r2SCAN+rVV10 run on monoclinic (P21/c) HfO2 with Sr on 6.25% of the cation sites and Ta on 12.5% of the cation sites, stress-free, one quasi-random Hf26Ta4Sr2O64 cell finished: mass density ρ = 9.861 g cm⁻³, effective frequency of the polar phonons = 332 cm-1
rev-vdW-DF2 run on solid Bi(C3H5O)3 (C3H5O has SMILES C=CC[O-]), molecules joined by long bonds, space group P-1, 8 formula units per primitive cell, an ordered model of a disordered crystal finished: D_calc = 2.238 g cm⁻³
rev-vdW-DF2 run on solid Nb(C5H15N2Si)(NtBu)(NMe2)2 (C5H15N2Si has SMILES CN(C)[N-][Si](C)(C)C), molecular crystal, space group P21/c, 8 formula units per primitive cell, hypothetical packing copied from the Ta analogue finished: D_calc = 1.243 g cm⁻³, lattice parameter along the unique axis = 33.380 Å
PBEsol run on cubic NiAl intermetallic (No. 221), S randomly substituted for Al, Al-site fraction 12%, overall site fraction 6.1/100 (remark: many defects may have changed form on relaxing; not fully relaxed) finished: ρ_calc = 6.03 g cm⁻³, (V − V_perfect)/V_perfect at equal number of lattice sites (uncertainty ≥ 0.5 pp) = 1.7 %
PBEsol run on tetragonal CuAl2 intermetallic (No. 140), Nb randomly substituted for Al, Al-site fraction 4%, overall site fraction 2.9/100 (remark: many defects may have changed form on relaxing) finished: ρ_calc = 4.71 g cm⁻³, (V − V_perfect)/V_perfect at equal number of lattice sites (uncertainty ≥ 0.5 pp) = 0.0 %
r2SCAN+rVV10 run on monoclinic (P21/c) HfO2 with La on 12.5% of the cation sites and F on 6.25% of the anion sites, stress-free, one quasi-random Hf28La4O60F4 cell finished: mass density ρ = 9.487 g cm⁻³, effective frequency of the polar phonons = 311 cm-1
r2SCAN+rVV10 run on Sn-substituted Hf0.5Zr0.5O2 with the tetragonal P42/nmc structure and an Sn cation fraction of 6.25%, in-plane cell vectors of the polar phase's (111) plane scaled by +2% biaxial strain, own orientation of lowest energy, one special quasi-random Hf15Zr15Sn2O64 cell (remark: the tetragonal cell is distorted, and is tetragonal only on average) finished: mass density ρ = 8.110 g cm⁻³, effective frequency of the polar phonons = 218 cm-1
PBEsol run on orthorhombic nickel silicide NiSi (No. 62), Zn randomly substituted for Si, Si-site fraction 6%, overall site fraction 3.1/100 finished: ρ_calc = 6.24 g cm⁻³, (V − V_perfect)/V_perfect at equal number of lattice sites (uncertainty ≥ 0.5 pp) = 0.2 %
r2SCAN+rVV10 run on aluminum- and hydrogen-doped tetragonal ZrO2 (space group P42/nmc) with Al on 3.12% of the cation sites and H on 1.56% of the anion sites, fully relaxed, single Zr31AlO63H SQS finished: mass density ρ = 6.010 g cm⁻³, effective frequency of the polar phonons = 221 cm-1
rev-vdW-DF2 run on solid Os(tmeda)(acac)2, molecular crystal, space group P-1, Z = 2 in the primitive cell, hypothetical structure based on the Ru analogue finished: D_calc = 1.848 g cm⁻³
rev-vdW-DF2 run on solid Pd(C11H11N2)(hfac) (C11H11N2 has SMILES Cc1cc(C)c(-c2ccccn2)[n-]1), molecular crystal, P21/c, Z = 4 (primitive cell), ordered model of the disordered structure finished: D_calc = 1.983 g cm⁻³, lattice parameter along the unique axis = 21.394 Å
PBEsol run on ZrSi2 (Cmcm), randomly placed Cl atoms on Si sites, 5.9 per 100 lattice sites, or 9% of the Si sites finished: ρ_calc = 4.93 g cm⁻³, (V − V_perfect)/V_perfect at equal number of lattice sites (uncertainty ≥ 0.5 pp) = 2.3 %
PBEsol run on Ru (P63/mmc), randomly placed Zr atoms on Ru sites, 6.2 per 100 lattice sites finished: ρ_calc = 12.2 g cm⁻³, (V − V_perfect)/V_perfect at equal number of lattice sites (uncertainty ≥ 0.5 pp) = 3.2 %
PBEsol run on Ir (Fm-3m), randomly placed Cl atoms on Ir sites, 2.9 per 100 lattice sites finished: ρ_calc = 22.0 g cm⁻³, (V − V_perfect)/V_perfect at equal number of lattice sites (uncertainty ≥ 0.5 pp) = 0.6 %
PBEsol run on cubic Al3Sc intermetallic (No. 221), Mo randomly substituted for Sc, Sc-site fraction 48%, overall site fraction 12.0/100 finished: ρ_calc = 3.92 g cm⁻³, (V − V_perfect)/V_perfect at equal number of lattice sites (uncertainty ≥ 0.5 pp) = -6.0 %
PBEsol run on tetragonal zirconium silicide Zr2Si (No. 140), Si randomly substituted for Zr, Zr-site fraction 9%, overall site fraction 6.2/100 finished: ρ_calc = 5.95 g cm⁻³, (V − V_perfect)/V_perfect at equal number of lattice sites (uncertainty ≥ 0.5 pp) = -2.1 %
PBEsol run on Mo (Im-3m), randomly placed Rh atoms on Mo sites, 3.0 per 100 lattice sites finished: ρ_calc = 10.5 g cm⁻³, (V − V_perfect)/V_perfect at equal number of lattice sites (uncertainty ≥ 0.5 pp) = -0.3 %
rev-vdW-DF2 run on solid Dy(C17H29)2(BH4) (C17H29 has SMILES CC(C)(C)c1cc(C(C)(C)C)[c-](C(C)(C)C)c1), molecular crystal, space group C2/c, 2 formula units per primitive cell finished: D_calc = 1.324 g cm⁻³, lattice parameter along the unique axis = 16.046 Å
PBEsol run on cubic cobalt silicide CoSi2 (No. 225), Co randomly substituted for Si, starting from ferromagnetic order, with defects on 9% of silicon positions, or 5.8 out of 100 sites in the crystal finished: ρ_calc = 5.37 g cm⁻³, (V − V_perfect)/V_perfect at equal number of lattice sites (uncertainty ≥ 0.5 pp) = -0.7 %
r2SCAN+rVV10 run on Ca-Ta co-doped m-ZrO2 (P21/c), 6.25 cat% Ca and 12.5 cat% Ta, fully relaxed, single Zr26Ta4Ca2O64 SQS finished: mass density ρ = 6.251 g cm⁻³, effective frequency of the polar phonons = 342 cm-1
PBEsol run on cubic nickel silicide NiSi2 (No. 225), W randomly substituted for Ni, Ni-site fraction 9%, overall site fraction 2.9/100 finished: ρ_calc = 5.24 g cm⁻³, (V − V_perfect)/V_perfect at equal number of lattice sites (uncertainty ≥ 0.5 pp) = 1.8 %
r2SCAN+rVV10 run on Pca2₁ Hf0.5Zr0.5O2 with 3.12% Al on cation sites and 1.56% H on anion sites, fully relaxed, single Zr16Hf15AlO63H SQS finished: mass density ρ = 8.068 g cm⁻³, effective frequency of the polar phonons = 313 cm-1
r2SCAN+rVV10 run on HfO2:(Ba,Mo) in the polar Pca2₁ phase, on 3.12% and 3.12% of cation sites respectively, fully relaxed, single Hf30BaMoO64 SQS finished: mass density ρ = 10.206 g cm⁻³, effective frequency of the polar phonons = 290 cm-1
PBEsol run on cubic IrAl intermetallic (No. 221), Si randomly substituted for Al, Al-site fraction 12%, overall site fraction 6.1/100 (remark: a cell changed shape, which a film might not allow) finished: ρ_calc = 13.6 g cm⁻³, (V − V_perfect)/V_perfect at equal number of lattice sites (uncertainty ≥ 0.5 pp) = 0.2 %